Within DFT (PBE), InGa5As3Sb3 in Cm (remark: doubtful: it includes the strain energy of another functional's geometry) is found to have an E$_{form}$ of -0.2 eV per atom.